1. InGaZnO₄ (amorphous, quench rate = 3 K/ps), In atom (with a share of the trapped electrons; neighbours O at 2.13, 2.21, 2.24, 2.27 and 2.47 Å; nearest metal In at 2.84 Å; 5.51 Å from the defect) at an O vacancy holding one H (charge -1; as H on metal; the missing O was bonded to 1 In, 1 Ga and 2 Zn; nearest metals Zn at 1.6 Å, Zn at 1.9 Å, Ga at 2.2 Å, In at 2.6 Å and Ga at 3.0 Å): HSE06 ΔSCF on r2SCAN geometries (remark: not checked against measurements; a learned potential made the glass; metals trap two of the electrons, and in HSE06 such forms are almost never as stable as charge +1; without the cell's charged background, about 0.2 eV higher per unit of positive charge) In 3d core-level shift (CLS) from the mean In binding energy in the pristine film -0.62 eV